First-principles data

crystal, space group, functional, result
trigonal KLiTiF₆, "P312, trigonal", r2SCAN shifted to the HSE06 gap, static index of refraction (electronic only) 1.46; high-frequency dielectric constant 2.13; n(589 nm) 1.47; long-wavelength birefringence 0.004; birefringence at 589 nm 0.004; reciprocal dispersive power 55
triclinic Rb₂IF₅, "P-1, triclinic", DFT (r2SCAN), average QTAIM charge of Rb 0.91 e; average QTAIM charge of I 1.90 e; average QTAIM charge of F -0.74 e
orthorhombic La₄NiPt₃, "Pmm2, orthorhombic", DFT (r2SCAN), N(E_F) 0.74 per eV per atom
tetragonal Ta₂NbMo₃, "P4/mmm, tetragonal", DFT (r2SCAN), product of resistivity and electron mean free path along the least favourable axis 9.21 ×10⁻¹⁶ Ω m²